Q: What does optB86b-vdW give for NiAs-type TiSe?
A: The average DOS within approximately ±0.4 eV of the Fermi level is 0.717 states/eV per atom.

Task: estimate the HSE06 result for a Cs$_2$SnBrI$_3$(100) slab (No. 71) (5.8 Å film).
Answer: calculated minimum direct band gap 2.273 eV

Q: What does HSE06 give for a neutral missing Al atom (VAl) (next to 10 Al and 2 Cr) in CrAl$_7$ (No. 225) (32-atom cell, Al-rich) (remark: doubtful: it includes the strain energy of another functional's geometry)?
A: The formation enthalpy is 0.95 eV.

Q: What does HSE06 give for a La$_2$O(110) slab (No. 123) (7.7 Å film)?
A: The work function φ is 2.38 eV.

Q: What does PBEsol give for an In substitutional on Al (InAl) in Ta$_3$Al$_2$C (No. 213) (1 in 8)?
A: The energy of substitution is 0.97 eV.

Task: estimate the PET-OMat-S (machine-learned potential) result for a neutral Zn interstitial in Hg2Zn3S4Se (I-4m2) (30-atom cell, from the pure elements).
Answer: formation enthalpy 1.57 eV

Task: estimate the r²SCAN result for Ag$_4$TeO$_5$ (No. 87) (remark: doubtful: the gap is so narrow that the bands may be crossed or inverted).
Answer: calculated bandgap energy 0.12 eV

Q: What does PBEsol give for Sr$_2$PtNiO$_6$ (No. 148)?
A: The a is 5.552 Å and the cell parameter along the c axis is 12.99 Å.

Q: What does PET-OMAD-S (machine-learned potential) give for ScTi4Ir5 (P4/mmm)?
A: The B$_0$ is 207 GPa.

Q: What does HSE06 give for BaCuSi2P3 (P21/m)?
A: The calculated width of the largest electronic gap close to E$_F$ is 1.189 eV and the calculated gap between the highest occupied and lowest unoccupied levels is 1.189 eV.

Task: estimate the r²SCAN+D3(BJ)-ATM result for a neutral missing Y atom (VY) (site 1 of 2) in Y$_3$Sc$_2$InN$_6$ (No. 164) (48-atom cell) (remark: doubtful: the moment doesn't fit the electron count, so bands are partly filled on this k-mesh).
Answer: calculated width of the largest electronic gap close to E$_F$ 0.925 eV and calculated gap between the highest occupied and lowest unoccupied levels 0.000 eV

Q: What does mBEEF give for an I substitutional on Se (ISe) (site 6 of 6) in HfTiSSe$_3$ (No. 156) (1 in 18)?
A: The average DOS within approximately ±0.4 eV of the Fermi level is 0.336 states/eV per atom.

Q: What does PET-MAD-S 1.6 (machine-learned potential) give for the (110) surface of HfPdCu (I4mm) (11.9 Å film)?
A: The surface energy per unit area is 1.67 J/m^2.

Q: What does PBEsol give for the (001) surface of Y6Ru5Ag (Immm) (21.5 Å film)?
A: The average DOS within approximately ±0.2 eV of the Fermi level is 0.694 states/eV per atom.

Task: estimate the LAK result for a neutral missing Al atom (VAl) (next to 6 Al, 2 Mo, 2 Nb and 2 Ti) in TiNbMoAl$_5$ (No. 123) (32-atom cell, from the pure elements) (remark: doubtful: it includes the strain energy of another functional's geometry).
Answer: formation enthalpy 2.09 eV

Task: estimate the rVV10 result for neutral antisite Ga on the In sublattice (GaIn) (next to 1 In, 1 S and 2 Se) in In$_3$GaSe$_2$S$_2$ (No. 6) (32-atom cell).
Answer: calculated gap between the highest occupied and lowest unoccupied levels 0.152 eV